* Lu2 S2 Te1 (#164): r2SCAN meta-GGA (remark: without LO-TO splitting) highest zone-center phonon 292 cm⁻¹
* Fe6 Mn5 Ni1 (#71): DFT (PBEsol) (remark: doubtful; without LO-TO splitting) highest zone-center phonon 271 cm⁻¹